formula, case, functional, remark, C 1s CLS relative to C coordinated to 4 H in an isolated CH4 molecule [eV]
"hydroxylated α-cristobalite SiO2(101) (single silanols, 4.9 OH/nm²)", "C atom (in C5HCuF6O2; bonded to 3 F and C; one of 2 alike) of the adsorbed product of the step O-H* + Cu(hfac)2 → O-Cu(hfac)* + Hhfac, coverage 0.61 per nm²", HSE06 ΔSCF on r²SCAN+rVV10 geometries, not checked against measurements; the product may have lower forms, 8.03